Computed values

[r2SCAN] BBi₂Hf₆ (P-62m): mean interband ε2 from 800 to 2500 nm = 31